{"compound": "InGa3Sb4", "space_group": "P-43m", "method": "PBE", "mixing energy relative to InSb and GaSb in the F-43m structure [meV atom⁻¹]": 12.98}
{"compound": "In3GaSb4", "space_group": "P-43m, #215", "method": "PBEsol", "mixing energy relative to InSb and GaSb in the F-43m structure [meV atom⁻¹]": 10.11}